According to PBEsol, the (110) surface of W [Im-3m] (11.2 Å film) has an average DOS within approximately ±0.2 eV of the Fermi level of 0.705 states/eV per atom.